Crystal, Symmetry, Case, Functional, Solution energy of Ca [eV], Enthalpy of dissolution per Ca atom at saturation [eV], Lattice volume change per dissolved calcium atom [Å³]
Ti4MoC4, I4/m, dilute Ca solute, r²SCAN, 1.96, 1.96, 9.3
Hf3ZrN, Cm, Ca at infinite dilution, LDA, 1.30, 1.30, 5.1
TaVB3, Cmcm, Ca at infinite dilution, r²SCAN, 0.72, 1.31, 4.5
Hf6C2N3, P-31m, dilute Ca solute, r²SCAN, 2.66, 2.66, 4.8
Ti5Si4, Pnma, Ca at infinite dilution, r²SCAN, 0.78, 1.35, 12.9
TaNb8, I4/mmm, Ca at infinite dilution, r²SCAN, 2.80, 2.80, 9.0
Ti3SiN, Cmcm, Ca at infinite dilution, r²SCAN, 2.13, 2.52, 9.9
Co3Ir5, C2/c, dilute Ca solute, r²SCAN, 1.01, 2.65, 6.9
Pt2Si3, P6_3/mmc, Ca at infinite dilution, r²SCAN, -1.07, 1.27, 11.2